Computed values

crystal; system; method; remark; result
aqueous cleavage of the Si-O bond of Si(OH)F2-OH by OH⁻; 3 extra explicit H2O, [etchant] = 1 M, associative alternative to the lowest pathway found; r2SCAN-D4/SMD//B3LYP-D4; this method missed its lab check; Gibbs energy barrier at 25 °C (largest rise from the reactants or any minimum reached first) 63.5 kJ/mol
the aqueous cleavage of the Si-O bond of SiH2(OSiH3)-OSiH3 (a cluster model of hydrogen silsesquioxane) by F⁻; 3 further explicit waters, etchant at 1 mol/L, associative path; LC-ωPBE-D3(BJ)/SMD//B3LYP-D4; "this method missed its lab check; rough, as its top isn't a saddle"; "Gibbs energy barrier at 25 °C (largest rise from the reactants or any minimum reached first) 119.3 kJ/mol; log10 of the Eyring rate per bond in s⁻¹ (25 °C, 1 mol/L of etchant) -8.1"
aqueous cleavage of the Si-O bond of Si(OH)2-O in the ring Si(OH)2O(SiH2O) (a cluster model of strained SiO2) by HF with H3O⁺; 3 additional explicit water molecules, 1 M preassociated etchant, alternative associative pathway, not the lowest path found; PBE0-D3(BJ)/SMD//B3LYP-D4; "this method missed its lab check; a structure keeps a stray imaginary mode"; Gibbs energy barrier at 25 °C (largest rise from the reactants or any minimum reached first) 39.0 kJ/mol
Ga(OH)2(H2O)-AsH2 + H2O2 reaction in water (Ga–As bond oxidation, cluster model of GaAs); 2 additional explicit water molecules, 1 M etchant, stepwise oxidation, alternative to the lowest pathway found; r2SCAN-D4/SMD//B3LYP-D4; "this method missed its lab check; the metal has fewer neighbors than in many solids, so may react far more easily than its film; the metal may hold too few waters; ωB97M-V's barriers on metals are below measured ones"; Gibbs energy barrier at 25 °C (largest rise from the reactants or any minimum reached first) 63.0 kJ/mol